DFT results

compound, space group, case, theory, remark, result
a Ge dangling bond (backed by two Si and one Ge) near the interface of SiO2 on relaxed Si0.5Ge0.5(001), -, "0.5 Å into the Si0.5Ge0.5 from interface 2, total charge -1, reaction: Ge-H + H in a bond of the channel → bare Ge + H2", HISS, one path at one site in one model; the bonds that change differ from those named; may include a change elsewhere in the stack; the same calculation in HSE06 missed its lab check, "energy of the initial state relative to the neutral dangling bond alone, H2 in the gas and an electron at the conduction edge of Si0.5Ge0.5 -0.07 eV; energy of the transition state relative to the neutral dangling bond alone, H2 in the gas and an electron at the conduction edge of Si0.5Ge0.5 1.18 eV; energy of the final state relative to the neutral dangling bond alone, H2 in the gas and an electron at the conduction edge of Si0.5Ge0.5 -0.40 eV"
pentatitanium trisilicide (Ti5Si3), P63/mcm, "Cr dopant on a Si site, rich limits set by the pure elements or spontaneous vacancies, ignoring other compounds", DFT-r2SCAN, not checked against measurements, dissolution energy of Cr from bulk Cr (Ti-rich) 1.07 eV; dissolution energy of Cr from bulk Cr (Si-rich) 3.24 eV
rutile stannic oxide, -, "Al dopant on a Sn site adjacent to a N dopant on an O site, charge +4, C1 symmetry, atom: the defect's N, with 2 O as neighbours", DFT-r2SCAN, "the defect has a further local mode, which wasn't calculated", O-N-O angle 114 degrees
surface reaction TaNI3(ads) + H(ads) → TaNI2(ads) + HI(ads) on N-terminated ε-TaN(10-11), -, -, harmonic transition-state theory on optB88-vdW//rev-vdW-DF2, "the same calculation in rev-vdW-DF2 missed its lab check on barriers; the barrier may be too low, as DFT didn't follow the whole path; the saddle is mainly another motion than the bond's breaking", "log10 k_fwd (s⁻¹ per site, unit coverages) at 200 °C -14.8; log10 k_fwd (s⁻¹ per site, unit coverages) at 300 °C -9.8; log10 k_fwd (s⁻¹ per site, unit coverages) at 400 °C -6.3"